DFT results

| Crystal | Symmetry | Case | Method | Remark | Highest zone-center phonon frequency [cm⁻¹] |
|---|---|---|---|---|---|
| Mg5S4Te | I-4m2 | +2.25% biaxial strain in the (001) plane | SevenNet-0 (machine-learned potential) | without LO-TO splitting | 328 |
| BeS4Zn3 | P-43m, cubic | -0.8% uniaxial strain parallel to [001] | LDA | without LO-TO splitting | 524 |
| iron platinum | P4/nmm, tetragonal | - | HSE06 | doubtful: it relaxed to a cell whose proportions differ from the given one's by over 8%; without LO-TO splitting | 287 |
| BiHgSbSn | I212121, orthorhombic | - | PET-OMat-S (machine-learned potential) | without LO-TO splitting | 157 |
| AgRbS2Zn | C2/c, monoclinic | cell parameters taken from RbNaZnS2 | r2SCAN | without LO-TO splitting | 298 |
| Mg4SnSiO8 | I-4 | - | r2SCAN+D3(BJ)-ATM | without LO-TO splitting | 877 |
| ordered LaBr2I0.5Cl0.5 | Amm2, orthorhombic | - | r2SCAN+D4 | without LO-TO splitting | 211 |
| CoCu2NPd | P4/mmm, tetragonal | biaxial ε_∥ = -1.5%, (001) plane | r2SCAN | without LO-TO splitting | 613 |
| Ba3Lu4O9 | R3, rhombohedral | biaxial ε_∥ = -2.4%, (10-10) plane | r2SCAN | without LO-TO splitting | 715 |
| BeHg3TeS3 | R3m | -2.4% uniaxial strain along [1-100], other dimensions held | r2SCAN | without LO-TO splitting | 526 |
| CdCuMgSe4Zn | I-4, tetragonal | pressure: 4 GPa | r2SCAN | without LO-TO splitting | 311 |
| MnNiP4 | P2/m | - | PBEsol | without LO-TO splitting | 479 |